First-principles data

r²SCAN predicts that K5AuP2(11-20) surface [R-3m, rhombohedral] (13.9 Å slab) (remark: doubtful: it includes the strain energy of another functional's geometry) has a surface energy of 0.43 J/m². HSE06 gives In replacing Pb in PbBiO2F [P21/m, monoclinic] (1 out of 6) (remark: doubtful) a computed widest gap near the Fermi level of 1.244 eV. r²SCAN gives Ta2Ru(001) surface [I4/mmm, tetragonal] (4.8 Å slab) a density of states within about 0.2 eV of the Fermi level of 1.112 states/eV per atom. r²SCAN predicts that the (100) surface of Pb4GeSe5 [I4] (9.5 Å film) has a surface energy of 0.26 J/m². HISS gives CuF3 [C2/m, monoclinic] a computed band gap of 4.32 eV. r²SCAN gives Al replacing Sn in Hf3C2Sn MAX phase (1 out of 6) a density of states within about 0.4 eV of the Fermi level of 0.231 states/eV per atom. HSE06 predicts that SrAuP(11-20) surface [P-6m2, hexagonal] (4.3 Å slab) has an electron affinity of 2.54 eV. DD-RSH-CAM gives a neutral O vacancy (site 3 of 3) in Ba2Ta2O7 [C2/m, monoclinic] (33-atom supercell) a computed gap between filled and empty levels of 4.006 eV.